rMS-RPBEl run on trigonal BaSrAl3GaO8 (P3) (remark: doubtful: the cell and its end members may not have kept one structure) finished: formation energy referenced to the P-31m phases of BaSrAl4O8 and BaSrGa4O8 = 1.457 meV/atom